Calculated properties

* amorphous mixed oxide of indium, gallium and zinc in the atomic proportions 1:2:1, O atom (bonded to 2 In, 1 Ga and 1 Zn; 3.16 Å from the defect) at interstitial H (charge -1; as H on metal; nearest metals Zn at 1.7 Å, Ga at 1.9 Å, Ga at 2.5 Å, Ga at 2.8 Å and Zn at 3.1 Å): r2SCAN (remark: such values missed their lab check; a learned potential made the glass; usually not the lowest form at this charge; includes a lasting rearrangement of the glass) ¹⁷O NMR quadrupolar coupling parameter C_Q 3.14 MHz, η (EFG) 0.80
* Zr2Al (space group I4/mcm): r²SCAN + SOC (remark: not checked against measurements) total Fermi surface area, summed over both spins 23.7 Å⁻², ⟨v_F⟩ 3.72 ×10⁵ m/s, g(E_F), electronic density of states per atom at the Fermi level 0.921 states/(eV atom)
* GaN (space group P63mc), ordered alloy with In on 1 of 6 Ga sites, wurtzite structure, neutral Ga5InN6 cell of symmetry P31m, in tension along [0001], other stresses relaxed: HSE06 on r²SCAN geometries (remark: on a coarse k-mesh that may miss the band edges) HOMO–LUMO gap at the maximum r2SCAN stress (zero if the dopant introduces carriers) 1.38 eV
* low-density amorphous InGaZnO4 (5.53 g/cm³), O atom (bonded to 2 Ga and 1 Zn at 1.83 to 2.00 Å), pristine, quenched model 8: LAK on r²SCAN geometries (remark: such values missed their lab check; a learned potential made the glass) ¹⁷O NMR quadrupolar coupling parameter C_Q 4.89 MHz
* bixbyite In2O3 (space group Ia-3, no. 206), complex of fluorine replacing oxygen and a fluorine interstitial (F(O)–F(i)), charge +1, spin 1/2, about C1 symmetry, nucleus: In with 6 O at 2.11 to 2.21 Å, 4.52 Å from the atom with the most spin: r²SCAN on HSE06 geometries (remark: the isotropic part lacks core polarization) indium-115 isotropic HFC constant -192 MHz, axial hyperfine parameter b for indium-115 (with A∥ = a + 2b) 4.64 MHz
* thiophene adsorbed on bare anatase TiO2(101), adsorbed without dissociation, 0.86/nm²: RPBE-D3//r²SCAN+rVV10 (remark: not checked against measurements) E_ads (negative for stable adsorption) -0.57 eV
* rock-salt TiN, V(N)-mediated S(N) diffusion, path: the lowest for long-range travel: r2SCAN (remark: not checked against measurements) diffusion energy barrier 3.84 eV
* gaseous ZrClBr3, name: tribromochlorozirconium: ωB97M-V//ωB97X-D3(BJ) Br(4p) character of the hole left by vertical ionisation 100 %, hole-orbital RMS radius (vertical ionisation) 2.6 Å